Simulation summary

AgAuSn2 (R3m) | r²SCAN | width of hyperbolic range: 0.00 eV | mean interband ε2 from 800 to 2500 nm: 49
Mg4Cu (I4/m) | r²SCAN | width of hyperbolic range: 0.00 eV | mean interband ε2 from 800 to 2500 nm: 57
intermetallic Mg3Ag4In2 (P-3m1, #164) | r²SCAN | width of hyperbolic range: 0.00 eV | mean interband ε2 from 800 to 2500 nm: 24
SrRh2GaGe (P4/nmm) | r²SCAN | width of hyperbolic range: 0.00 eV | mean interband ε2 from 800 to 2500 nm: 39
ordered In0.5Ga0.5Sn3 (P4/mmm, #123) | r²SCAN | width of hyperbolic range: 0.00 eV | mean interband ε2 from 800 to 2500 nm: 55
Y2Co2NiB6 (Cmmm) | r²SCAN | width of hyperbolic range: 0.00 eV | mean interband ε2 from 800 to 2500 nm: 37
intermetallic Ni3Zn7 (C2/m, #12) | r²SCAN | width of hyperbolic range: 0.00 eV | mean interband ε2 from 800 to 2500 nm: 20
PdZn5 (Pmmn) | r²SCAN | width of hyperbolic range: 0.00 eV | mean interband ε2 from 800 to 2500 nm: 31
CaNi2Zn3 (P6/mmm) | r²SCAN | width of hyperbolic range: 0.00 eV | mean interband ε2 from 800 to 2500 nm: 32
LaNi2As2 (lanthanum nickel arsenide) (I4/mmm, #139) | r²SCAN | width of hyperbolic range: 0.00 eV | mean interband ε2 from 800 to 2500 nm: 33
Sc5MgPt4 (P4/mmm) | r²SCAN | width of hyperbolic range: 0.00 eV | mean interband ε2 from 800 to 2500 nm: 26
Ti3PdO (titanium palladium oxide) (Cmcm, #63) | r²SCAN | width of hyperbolic range: 0.00 eV | mean interband ε2 from 800 to 2500 nm: 45
HfZr2NbO (hafnium zirconium niobium oxide) (P4/mmm, #123) | r²SCAN | width of hyperbolic range: 0.00 eV | mean interband ε2 from 800 to 2500 nm: 42
intermetallic Nb5Pd4Au (P4/mmm, #123) | r²SCAN | width of hyperbolic range: 0.00 eV | mean interband ε2 from 800 to 2500 nm: 50
intermetallic La2AgIn7 (P4mm, #99) | r²SCAN | width of hyperbolic range: 0.00 eV | mean interband ε2 from 800 to 2500 nm: 51
intermetallic Ca4Zn (P-421c, #114) | r²SCAN | width of hyperbolic range: 0.00 eV | mean interband ε2 from 800 to 2500 nm: 35